First-principles data

formula	case	theory	shortest Au–Cu interatomic distance involving the solute [Å]	net Bader charge of the Au solute [e]	V_Vor(Au solute) [Å^3]
Au segregant at the Σ11 (113)[11̄0] STGB in fcc Cu	energetically preferred site, 0.85 nm² of boundary area per solute atom	DFT (r2SCAN)	2.60	-0.56	13.1